DFT results

silicon (Fd-3m, No. 227), ordered alloy with Ti substituting for 1 of 16 Si atoms, F-43m Si15Ti cell, zero net charge, (111)[11-2] shear deformation with all other strains free to relax; DFT (r2SCAN); strain normal to the plane (at 1.4% shear strain): 0.0 %; strain normal to the plane (at 3.5% shear strain): 0.0 %; strain normal to the plane (at 7% shear strain): 0.0 %; strain normal to the plane (at 10.5% shear strain): 0.1 %; strain normal to the plane (at 14% shear strain): 0.1 %; strain normal to the plane (at 17.5% shear strain): 0.1 %